{"formula": "corundum (Al2O3)", "case": "Mg-C pair (Mg_Al–C_Al), charge +2, spin 1, about C1 symmetry, nucleus: Al with 6 O at 1.79 to 2.01 Å, 3.3 Å from the atom with the most spin", "xc": "DD-PBE0 on HSE06 geometries", "remark": "the isotropic part lacks core polarization", "²⁷Al Fermi contact coupling A_iso [MHz]": -14.2, "²⁷Al anisotropic hyperfine constant b (A∥ = a + 2b) [MHz]": 0.67}
{"formula": "AlN", "case": "Ru dopant on an Al site, charge 0, spin 1/2, about C1 symmetry, nucleus: Al with 4 N at 1.86 to 1.89 Å, 3.21 Å from the atom with the most spin", "xc": "r²SCAN on HSE06 geometries", "remark": "the isotropic part lacks core polarization", "²⁷Al Fermi contact coupling A_iso [MHz]": 25.2, "²⁷Al anisotropic hyperfine constant b (A∥ = a + 2b) [MHz]": 1.76}